crystal	symmetry	theory	result
stannite Cu$_{2}$CdSnS$_{4}$	I$\bar{4}$2m, tetragonal	DFT (r2SCAN)	volume 21 Å³/atom
V$_{3}$Fe$_{3}$H	P4/mmm, tetragonal	DFT (r2SCAN)	spin polarisation of the current -5 %; lowest plasma frequency of any direction 2.45 eV; highest plasma frequency of any direction 4.11 eV; resistivity times mean free path 15.0 10⁻¹⁶ Ω m²; resistivity times mean free path, along the best axis 11.8 10⁻¹⁶ Ω m²; resistivity times mean free path, along the worst axis 33.1 10⁻¹⁶ Ω m²
LaIrAsO	P4/nmm, tetragonal	anisotropic Eliashberg theory in PBEsol	superconducting temperature by anisotropic Eliashberg theory 0.7 K
Ge3Se2Br2	Cm	r2SCAN+rVV10	volume 26 Å³/atom
Fe$_{2}$IrGe	F$\bar{4}$3m, cubic	DFT (r2SCAN)	root-mean-square Fermi velocity 5.27 10⁵ m/s; excess of the majority spin's squared plasma frequency over the minority's 22.8 eV²
Th3RhAl5	P-62m	DFT (r2SCAN)	resistivity at 300 K of a square wire 8 nm wide in r2SCAN 46.8 μΩ cm
LiYPb	P$\bar{6}$m2, hexagonal	DFT (r2SCAN)	density 6.99 g/cm³; energy above competing phases 57 meV/atom; cohesive energy 3.46 eV/atom; states at Fermi level 0.30 per eV per atom
Hg3O2	P-1	rev-vdW-DF2	density 11.30 g/cm³
Li$_{4}$Y$_{3}$Si$_{4}$	Immm, orthorhombic	DFT (r2SCAN)	net moment 0.0 μB/atom
Sr$_{2}$BiSbO$_{6}$	R$\bar{3}$, rhombohedral	DFT (r2SCAN)	volume 15 Å³/atom
CsSbO(OH)4	P-1	HSE06, of the electrons alone, at long wavelengths	birefringence 0.033; refractive index 1.584
Sn2TaMoS4	P-6m2	DFT (r2SCAN)	width of the hyperbolic range of photon energy 0.42 eV; chroma C* 8; lightness L* 70; redness a* -7; yellowness b* -4; share of sunlight that a flat surface absorbs 47 %
CuNbO$_{2}$F$_{2}$	Cmcm, orthorhombic	DFT (r2SCAN)	net moment 0.0 μB/atom
K3BAs2	C2/c	hybrid DFT (HSE06)	calculated least direct gap 2.38 eV
tetragonal SrLaNi4As2P2	P4/mmm, no. 123	DFT (r2SCAN)	net moment 0.0 μB/atom
Mo$_{2}$CoGa$_{2}$B$_{2}$	Cmmm, orthorhombic	DFT (r2SCAN)	bulk modulus 222 GPa